Simulation summary

Compound; Case; Method; Remark; log10 of the surface reaction rate constant relative to the adsorbed state, k in s⁻¹, T = 250 °C
amorphous SiO2 with 4.1 OH per nm²; "reaction O-[C5H13O2Si]* + Hf(NMe2)4 → O-Hf(NMe2)3* + [C5H13O2Si]NMe2 (Hf(NMe2)4 = tetrakis(dimethylamido)hafnium) at a full inhibitor layer of trimethoxy(propyl)silane (bound by Si(nPr)(OMe)3 + H* → SiC5H13O2* + CH4O; 2.8 per nm²), 1.45 nm² cell, gas at 10 Pa"; transition-state theory on HSE06-D3(BJ)//r2SCAN+rVV10; "not checked against measurements; one patch of a glass that a learned potential made; the slab has a lower form; with estimated vibrations"; -19.7